Simulation summary

At the HSE level, an yttrium substitutional on scandium (next to 12 Ga) in Sc3Cu2Ga9 in #71 (11.1% Y-doped) shows an electronic DOS in a window of about ±0.4 eV centered on the Fermi energy of 0.290 states/eV per atom.

At the DFT-LDA level, a molybdenum substitutional on tungsten in WAl5 in #182 (1 out of 6) (remark: doubtful: it includes the strain energy of another functional's geometry) shows a substitutional energy of -0.45 eV.

According to HSE, the (001) surface of silver metaborate (AgBO2) in #15 (9.5 Å slab) has an IP of 7.35 eV.

According to HSE, a molybdenum substitutional on tantalum (site 3 of 4) in TaW in #2 (1 out of 16) has an electronic DOS in a window of about ±0.4 eV centered on the Fermi energy of 0.559 states/eV per atom.

According to GGA-PBEsol, the (100) surface of HfCu4Zn4 in #139 (4.2 Å slab) (remark: doubtful) has a WF of 4.50 eV.

According to PBEsol+DMFT, MgRh2In in #225 has a calculated energy band gap of 0.00 eV.

According to optB88-vdW, the (10-10) surface of Y3PtGa3Sn2 in P-62m (12.5 Å film) has a WF of 3.54 eV.

According to r2SCAN+rVV10, a palladium substitutional on nickel in NbFeIrNi in #47 (1 out of 8) has an electronic DOS in a window of about ±0.4 eV centered on the Fermi energy of 0.469 states/eV per atom, a spin polarisation near the Fermi level of -42.81 %, a net spin magnetic moment per cell of 14.74 Bohr magnetons and a largest single-site spin moment (m_max) of 2.561 Bohr magnetons.

At the HSE level, Ti3Ni2AgAl15 in #8 shows a calculated energy band gap of 0.00 eV.

At the GGA-PBEsol level, the neutral mercury self-interstitial in YbHg in #221 (32-atom supercell, Yb-rich conditions) shows a formation energy of 3.41 eV.

At the MACE-MPA-0 (machine-learned potential) level, PdTa2S4Se2 in #12 (remark: doubtful: it includes the strain energy of another functional's geometry) shows a formation energy from the elements of -0.78 eV per atom.

At the r²SCAN level, a neutral gallium-site vacancy in CrCo2GaC in #123 (30-atom cell, chemical potentials of the pure elements) (remark: doubtful) shows a formation energy of 1.66 eV.

According to r2SCAN+D3(BJ)-ATM, TaW2Mo2 in #166 has an electronic DOS in a window of about ±0.4 eV centered on the Fermi energy of 0.429 states/eV per atom.

According to r²SCAN, the (001) surface of TiNb5Mo6 in #71 (20.3 Å slab) has an electronic DOS in a window of about ±0.2 eV centered on the Fermi energy of 0.845 states/eV per atom.

At the r²SCAN level, a bismuth substitutional on silicon in Ti2CSi MAX phase (1 out of 8) shows a substitutional energy of 1.43 eV.

At the HISS level, a sheet of PbGe2Br6 in C2/m (3 layers) shows an E_vac − E_CBM of 4.04 eV.

According to HSE12, a phosphorus substitutional on nitrogen (site 1 of 6) in Hf3Zr2TaN6 in #156 (4.17% P-doped) has an electronic DOS in a window of about ±0.4 eV centered on the Fermi energy of 0.207 states/eV per atom.

At the GGA-PBEsol level, the (10-10) surface of tin ditelluride (SnTe2) in #164 (11.1 Å slab) shows a WF of 4.67 eV.

According to PET-MAD-S 1.6 (machine-learned potential), Zr3Ti2Zn in #123 has a formation energy from the elements of -0.06 eV per atom.

According to r²SCAN, CoRu3Cu2Al6 in I4mm has a crystallographic density Dx of 7.013 g/cm3, an average nearest-neighbour interatomic distance of 2.527 Å, a cell length a of 4.240 Å, a c lattice constant of 17.15 Å, a mean nearest-neighbour (NN) distance of ruthenium for a coordination number of 14 of 2.724 Å and a mean nearest-neighbour (NN) distance of cobalt for a coordination number of 14 of 2.717 Å.

At the SOGGA11 level, a chlorine substitutional on oxygen (site 2 of 4) in Sc3AlO6 in #36 (1 out of 24) (remark: doubtful: it includes the strain energy of another functional's geometry) shows a substitutional energy of 5.18 eV.

According to HISS, the (101) surface of Nb4CrSi3 in #140 (4.4 Å slab) has a WF of 4.20 eV.

According to SCAN+rVV10, a bismuth substitutional on hafnium in Sr2HfPtO6 in #12 (1 out of 4) has a calculated widest gap in the density of states around EF of 0.996 eV and a calculated E_LUMO − E_HOMO of 0.000 eV.

At the mBJ level, a chromium substitutional on magnesium in rock-salt magnesium selenide (1 out of 16) shows a net spin magnetic moment per cell of 4 Bohr magnetons and a largest single-site spin moment (m_max) of 3.692 Bohr magnetons.

At the r2SCAN+D3(BJ) level, a freestanding sheet of Hf3S4Te2 in #12 (2L) shows an average nearest-neighbour interatomic distance of 2.595 Å, a geometric thickness (center to center of the outermost atoms) of 10.41 Å and an average interlayer spacing of 6.585 Å.

At the r²SCAN level, an aluminum substitutional on boron in BaAg2BSe4 in #121 (1 out of 4) shows an electronic DOS in a window of about ±0.4 eV centered on the Fermi energy of 0.339 states/eV per atom.

At the r²SCAN level, the (10-10) surface of Sc2RuAl3 in #194 (13.7 Å slab) shows an electronic DOS in a window of about ±0.2 eV centered on the Fermi energy of 0.688 states/eV per atom.

According to GGA-PBEsol, YNbSe4 in #88 has a formation energy from the elements of -0.99 eV per atom.

According to HSE12, the (010) surface of Pb3SeTe2 in #59 (9.5 Å slab) has an E_vac − E_CBM of 3.50 eV.

According to optPBE-vdW, Ba3Ga2 in #15 has an electronic DOS in a window of about ±0.2 eV centered on the Fermi energy of 0.661 states/eV per atom.

At the r²SCAN level, a neutral copper-on-zinc antisite in Sr2CuZn2Sb3 in #194 (48-atom supercell) shows an average displacement of first-nearest-neighbor atoms away from the defect site of -0.025 Å and a largest host-atom relaxation distance of 0.073 Å.

At the r2SCAN+D4 level, the (10-10) surface of Cs3Rb2AuBi2 in #166 (5.5 Å slab) shows a surface energy per unit area of 0.27 J m-2.